First-principles data

We ran GGA-PBEsol on ScZr4NbN6 (C2/m) and found that its ρ_calc is 7.10 g/cc, its formation energy with respect to competing phases is 45 meV atom⁻¹ and its total density of states (TDOS) at EF is 0.28 per eV per atom.

We ran r²SCAN on B2 CoZr and found that its ρ_calc is 7.54 g/cc, its formation energy with respect to competing phases is -128 meV atom⁻¹, its cohesive energy Ec is 5.53 eV per atom and its total density of states (TDOS) at EF is 0.52 per eV per atom. When CoZr (Pm-3m) is measured, the density is 7.7 g/cm³.

We ran r²SCAN on AuInO2 (R-3m) and found that its ρ_calc is 9.67 g/cc and its cohesive energy Ec is 4.02 eV per atom.

When PtCu2Y2Sr2BaO10 (No. 8) is calculated with r2SCAN+U, the ρ_calc is 6.51 g/cc and the formation energy with respect to competing phases is 14 meV atom⁻¹.

We ran r²SCAN on GaSiCN (No. 156) and found that its ρ_calc is 4.77 g/cc, its formation energy with respect to competing phases is 96 meV atom⁻¹ and its cohesive energy Ec is 5.47 eV per atom.

When Zr2ScC3 (No. 71) is calculated with r²SCAN, the ρ_calc is 5.62 g/cc, the formation energy with respect to competing phases is 77 meV atom⁻¹, the cohesive energy Ec is 7.17 eV per atom and the total density of states (TDOS) at EF is 0.34 per eV per atom.

We ran r2SCAN+rVV10 on KGaBiSb3 (Pnma) and found that its ρ_calc is 5.72 g/cc and its cohesive energy Ec is 2.76 eV per atom.

When Rh2O3 (No. 206) is calculated with r²SCAN, the ρ_calc is 7.72 g/cc, the formation energy with respect to competing phases is 138 meV atom⁻¹ and the cohesive energy Ec is 4.62 eV per atom. In experiments on Rh2O3 (phase not stated), the density is 8.2 g/cm³ (described as amorphous powder).

We ran r2SCAN+U on TiFe2MnO6 (No. 148) and found that its ρ_calc is 4.90 g/cc and its formation energy with respect to competing phases is 50 meV atom⁻¹.

We ran r²SCAN on TiVRe2 (Fm-3m) and found that its ρ_calc is 13.66 g/cc, its formation energy with respect to competing phases is 11 meV atom⁻¹, its cohesive energy Ec is 6.56 eV per atom and its total density of states (TDOS) at EF is 0.50 per eV per atom.

When Ta4CoSr6LiO18 (No. 147) is calculated with r2SCAN+rVV10, the ρ_calc is 7.18 g/cc, the formation energy with respect to competing phases is -3 meV atom⁻¹ and the cohesive energy Ec is 6.59 eV per atom.

We ran r²SCAN on BiMg2BaSb (No. 156) and found that its ρ_calc is 5.14 g/cc, its formation energy with respect to competing phases is 2 meV atom⁻¹ and its cohesive energy Ec is 2.93 eV per atom.